Compound  System  Theory  Remark  kB T² d ln k/dT for the reaction from the adsorbed state at 250 °C [eV]  log k (base 10, k in s⁻¹) for the surface reaction from the adsorbed state at 250 °C  Base-10 logarithm of the reverse rate coefficient in s⁻¹ at 250 °C  EA (Arrhenius) for volatile product desorption at 250 °C [eV]  log10 k in s⁻¹ for the product desorption step at 250 °C  log10 of the reactive sticking probability at 250 °C
methylated amorphous SiO2 (a model of SiOCH), with 2.8 Si-CH3 and 1.4 OH per nm²  reaction O-H* + Ru(EtCp)2 → O-Ru(EtCp)* + EtCpH (Ru(EtCp)2 = bis(ethylcyclopentadienyl)ruthenium) at a full inhibitor layer of tris(dimethylamino)(methyl)silane (bound by SiMe(NMe2)3 + H* → SiC5H15N2* + C2H7N; 0.7 per nm²), 1.45 nm² cell, gas at 10 Pa  transition-state theory on ωB97M-V//r2SCAN+rVV10  not checked against measurements; one patch of a glass that a learned potential made; the slab may have a lower form; with estimated vibrations  2.65  -12.4  6.8  1.27  7.0  -24.1